Simulation summary

Crystal	Case	Theory	Remark	Result
Al(CH3)3Cl on Ni(111)	-	optB88-vdW//rev-vdW-DF2	the same calculation in rev-vdW-DF2 missed its lab check; a bond is so stretched that an adsorbate may be little more than its pieces	formation energy (reference phases: Al(s), CH4(g), HCl(g), H2(g)) -0.89 eV
Ga dangling bond back-bonded to three N atoms near the interface of SiO2 on the polar faces of Al0.25Ga0.75N	0.6 Å into the Al0.25Ga0.75N from interface 1, the metal face, (0001), of Al0.25Ga0.75N against SiO2, total charge 0, reaction: among the atoms of Ga-H + H2O, a step that breaks Ga-H, Ga-O and O-H and forms Al-O, Ga-O and H-H	r2SCAN	one path at one site in one model; a more direct path may be much lower; may include a change elsewhere in the stack; not checked against measurements	energy of the transition state with respect to a lone neutral passivated site and a free H2O molecule -0.38 eV
Si28B24N54C8H10 model of amorphous SiBCN with 8 at.% hydrogen	reaction B-N + HBr → B-Br + H-N of one molecule with one B-N bond, for cleavage of one 1.47 Å bond chosen for its low final-state energy, with attack on B bound to 3 N and the leaving N bridging 3 B at 96° and 118° to the cleaved bond	transition-state theory on r2SCAN+rVV10	not checked against measurements; the glass is a bond-switching model; this glass's gap and easiest reactions may be those of defects; the attacked bond doesn't fully break; no tunnelling or back reaction	log10 rate coefficient (s⁻¹, molecule already at the bond, 400 °C) 0.7; common logarithm of the rate per bond in s⁻¹ at sorption equilibrium with 1 bar of gas at 400 °C -3.8; log10 rate coefficient (s⁻¹, molecule already at the bond, 900 °C) 5.7; common logarithm of the rate per bond in s⁻¹ at sorption equilibrium with 1 bar of gas at 900 °C 0.3
diamond(111), with one H on each top C atom, after adsorbing 4.6 H per nm²	reaction H(g) → H(surface), periodic surface cell, 0.88 nm² in area	RPBE//r2SCAN+rVV10	r2SCAN+rVV10 missed its lab check on metals; a rebuilt layer, which a real surface needn't reach	average reaction energy from zero to this coverage -1.37 eV